DFT results

crystal & case & method & remark & result \\
\hline
H-terminated Si(001)-(2×1) except at the reaction site & reaction Ge2H6(g) → Ge2H5* + H* (dissociative adsorption) at neighbouring atoms of two dimers in one row (bare Si and bare Si), lateral cell area of 2.36 nm² & transition-state theory on HSE06-D3(BJ)//r2SCAN+rVV10 & r2SCAN+rVV10 missed its lab check on barriers; the saddle may be that of another motion & log₁₀ of the first-order rate constant for reaction from the adsorbed state, in s⁻¹, at 1000 °C 11.3 \\
(111) face of silicon capped with hydrogen atoms & reaction H* + H* → H2(g) (recombinative desorption) at two neighbouring top atoms (Ge-H and Ge-H), lateral cell area of 1.15 nm² & transition-state theory on rev-vdW-DF2//r2SCAN+rVV10 & r2SCAN+rVV10 missed its lab check on barriers & log10 of k in 1/s for the activated step at a temperature of 400 °C 2.5; log10 of k in 1/s for the activated step at a temperature of 600 °C 5.1; log10 of k in 1/s for the activated step at a temperature of 800 °C 6.8; log10 of k in 1/s for the activated step at a temperature of 1000 °C 8.0 \\
α-cristobalite SiO$_{2}$(101) surface with a single-silanol density of 4.9 nm⁻² & reaction OH* + EtSH → SEt* + H2O (surface group's replacement), lateral cell area of 1.63 nm² & transition-state theory on HSE06-D3(BJ)//r2SCAN+rVV10 & not checked against measurements & log₁₀ of the first-order rate constant for reaction from the adsorbed state, in s⁻¹, at 300 °C -1.6; log₁₀ of the first-order rate constant for reaction from the adsorbed state, in s⁻¹, at 400 °C 0.4 \\